| compound | symmetry | system | theory | remark | result |
|---|---|---|---|---|---|
| amorphous Si3N4 with 4.3 NH2 and 4.3 NH per nm² | - | full inhibitor layer of imidazole (bound by imidazole → C3H3N2* + H*, opening a bond of the surface), 1.16 nm² cell, 1.7 molecules per nm² | rev-vdW-DF2//r2SCAN+rVV10 | r2SCAN+rVV10 missed its lab check on layers' densities and losses; one more molecule would fit; one patch of a glass that a learned potential made; sensitive to the site; the slab has a lower form; this layer may not form | average energy change of the reaction per molecule -1.16 eV; reaction energy for re-adsorption of the most weakly bound molecule -1.16 eV |
| c-In2O3 | - | missing In atom, most stable geometry for each charge state | HSE | its two charges lie on unlike sites or axes; not checked against measurements | charge-state transition level (3-/0) referenced to the VBM 2.09 eV |
| C2H5 on Ni(111) | - | slab cell with a surface area of 0.85 nm² | rev-vdW-DF2 | - | WF at 4.7 per nm² 3.67 eV; average Bader charge per adsorbate at a coverage of 4.7 nm⁻² -0.31 e; WF at 5.9 per nm² 3.85 eV; average Bader charge per adsorbate at a coverage of 5.9 nm⁻² -0.26 e; WF at 7.1 per nm² 3.74 eV; average Bader charge per adsorbate at a coverage of 7.1 nm⁻² -0.26 e |
| amorphous InGaZnO4 (a-InGaZnO4) | - | Zn atom (bonded to 5 O; 2.67 Å from the defect) at interstitial H (charge +1; as a hydroxyl; nearest metals Ga at 2.4 Å, Ga at 2.7 Å, Zn at 2.7 Å, Ga at 2.8 Å and Ga at 3.2 Å) | r²SCAN | not checked against measurements; a learned potential made the glass; includes a lasting rearrangement of the glass; without the cell's charged background, about 0.2 eV higher per unit of positive charge; with the core hole its sign may differ | Zn 1s BE shift (initial state only) vs. mean Zn BE of the defect-free film 0.14 eV; Zn 1s binding energy shift without final-state effects, relative to the same atom in the absence of the defect 0.15 eV |
| gas-phase reaction SiH2Cl2 + NH3 → SiH2Cl(NH2) + HCl | - | - | transition-state theory on ωB97M(2)//PBE0-D3(BJ) | not checked against measurements; the barrier from the reactants' complex may be much higher | log10(k_obs/s⁻¹) under pseudo-first-order conditions, 100 Pa co-reactant, 200 °C -2.4; log10(k_obs/s⁻¹) under pseudo-first-order conditions, 100 Pa co-reactant, 300 °C -1.6; log10(k_obs/s⁻¹) under pseudo-first-order conditions, 100 Pa co-reactant, 400 °C -1.0 |
| Σ3(55-7)/(-1-13)[1-10] asymmetric tilt GB in diamond cubic Si | - | - | r²SCAN | not checked against measurements; a lower structure may exist; the boundary was relaxed in a higher electronic state | grain boundary energy per unit area 0.640 J/m2; GB excess volume per unit area 0.37 Å |
| amorphous SiO2 with 4.1 OH/nm² | - | reaction O-H* + Ta(NMe2)5 → O-Ta(NMe2)4* + HNMe2 (Ta(NMe2)5 = pentakis(dimethylamido)tantalum), 1.45 nm² supercell, gas pressure 10 Pa | transition-state theory on ωB97M-V//r2SCAN+rVV10 | r2SCAN+rVV10 missed its lab check on sticking probabilities; a lower path may exist; one patch of a glass that a learned potential made; the slab has a lower form | Arrhenius E_a of the reaction from the adsorbed state at 250 °C 0.02 eV; log10 of the rate constant from the adsorbed state in s⁻¹ at 250 °C 12.7; log10 of the backward rate constant (s⁻¹) at 250 °C 7.8; decadic logarithm of the reaction probability per incident molecule at 250 °C 0.0 |
| SiF2 adsorbed on Ru(0001), with a quarter layer of O in hcp hollows (2×2) | - | coverage 0.99 per nm², intact | vdW-DF2 | not checked against measurements; a bond of the surface opens | electronic adsorption energy ΔE_ads, exothermic negative -2.04 eV |
| barium-doped HfO2 in the polar Pca2_1 phase, Ba on 3.12% of cation sites with compensating V_O on 1.56% of O sites | - | (001) epitaxial film, biaxial strain of 0%, alloy modelled by one Hf31BaO63 SQS, spatially uniform switching via a tetragonal structure | r²SCAN | not checked against measurements; the tetragonal structure is distorted | transition-state energy for polarization switching, relative to the initial polar state 73.4 meV per formula unit; total energy change on polarization reversal with the dopant configuration frozen 50.3 meV per formula unit; half the switched polarization along c 46.7 μC cm⁻² |
| amorphous Ga-Zn oxide (Ga:Zn = 1:1) | - | O atom (bonded to 1 Ga and 2 Zn; 2.53 Å from the defect) at an O vacancy holding two H (charge 0; as two H on metals; the missing O was bonded to 2 Ga and 1 Zn; nearest metals Ga at 1.8 Å, Zn at 1.9 Å, Ga at 2.2 Å, Zn at 3.2 Å and Ga at 3.2 Å) | r²SCAN | such values missed their lab check; a learned potential made the glass; the sign means little, as η is near 1 | ¹⁷O quadrupolar coupling constant C_Q 2.85 MHz; η_Q 0.93 |
| sapphire (Al2O3) | - | C–Zn defect pair (C(Al)–Zn(Al)), charge +2, C1 symmetry, local vibrational mode: the highest of 3, mainly a stretch of O-C | r²SCAN | its lab check passed, but had no case like this | harmonic frequency ω 1439 cm-1; harmonic frequency with ¹³C substituted for ¹²C at the defect C atom 1397 cm-1; ω_harm (¹⁶O→¹⁸O, one O at 1.28 Å from defect C) 1424 cm-1 |
| magnesium-doped Hf0.5Zr0.5O2 in the polar Pca2_1 phase, Mg on 3.12% of cation sites with compensating V_O on 1.56% of O sites | - | (001) film with ε_xx = ε_yy = -1% in the film plane, one Zr16Hf15MgO63 SQS supercell, homogeneous reversal via space group Pbcm, O atoms traversing the cation planes | GGA-PBEsol | the same calculation in r2SCAN+rVV10 missed its lab check; real films switch at far lower fields | intrinsic coercive field for forward switching, from the steepest slope of the energy path 17.4 MV/cm; intrinsic E_c from the steepest slope of the path (backward) 17.3 MV/cm |
| gas-phase SeO2(OH)2 fragmentation yielding SeO2(OH) and OH | - | - | r2SCAN-D4//ωB97X-D3(BJ) | not checked against measurements | bond dissociation energy (BDE) at 0 K 2.56 eV |
| Ge | - | divacancy (V2) (v(Ge)–v(Ge)), at the measured lattice, charge -3, spin 1/2, about C1 symmetry, nucleus: Ge with 4 Ge at 2.46 to 2.52 Å, 5.63 Å from the atom with the most spin | HSE | probably depends on the cell's size; sensitive to the k-mesh | net unpaired spin inside the atomic Voronoi polyhedron 0.043 electrons; s-projected spin magnetization within the atom's PAW sphere 0.007 electrons; p-projected spin magnetization within the atom's PAW sphere 0.017 electrons; d-orbital spin population in the atom's PAW sphere 0.001 electrons |
| ordered Hf0.5Zr0.5O2 | Pc, No. 7 | F–H defect pair (F(O)–H(i)), polar orthorhombic phase, Hf and Zr in alternate (001) planes, charge +1, spin 1/2, on the O site with 1 Hf and 2 Zr at a mean 2.11 Å, about C1 symmetry, nucleus: Zr with 7 O at 2.07 to 2.21 Å, 3.34 Å from the atom with the most spin | DD-PBE0 on HSE06 geometries | hardly checked against measurements for such a metal; this charge is never the stable one; the orbital term is left out, and may be large; the isotropic part lacks core polarization | anisotropic component (A∥ − A_iso)/2 of the ⁹¹Zr hyperfine tensor -2.81 MHz |
| an isolated pair of neutral V and Os atoms | - | lowest electronic state found, relative to the separate atoms | scalar-relativistic ωB97M-V | not checked against measurements | two-body interaction energy at 0.7 Å separation 675.4 eV; two-body interaction energy at 0.8 Å separation 379.4 eV; two-body interaction energy at 0.9 Å separation 217.7 eV |